Calculated properties

Ga7AlAs8 in F-43m, Sr_Ga, an ordered alloy, on the 24g site with 4 As neighbours at a mean 2.46 Å by DFT-r2SCAN → shortest Sr–As bond length, q = 0 2.83 Å, Sr displacement from the ideal lattice site, charge state 0 0.90 Å, shortest Sr–As bond length, q = -1 2.85 Å, Sr displacement from the ideal lattice site, charge state -1 0.63 Å